Simulation summary

| formula | symmetry | case | theory | calculated energy band gap [eV] |
|---|---|---|---|---|
| LaAgIn2 | R3m, #160 | on the lattice of SrAgIn2 | HSE06 | 0.00 |
| CaAuCu4 | F-43m | - | vdW-DF3-opt2 | 0.00 |
| Sc2InGaN4 | C2/m, #12 | - | HSE06 | 2.94 |
| BeCdSSe | Pmc21 | - | r2SCAN | 2.47 |